First-principles data

Task: estimate the a constant relaxation time in r2SCAN with spin-orbit coupling result for 1T-HfSe2 [No. 164] (temperature: 300, doping: 20).
Answer: Seebeck coefficient at 300 K and an electron concentration of 10²⁰ cm⁻³ in the constant relaxation time approximation -193 uV/K and CRTA Seebeck coefficient α at a p-type carrier density of 10²⁰ cm⁻³ and 300 K 120 uV/K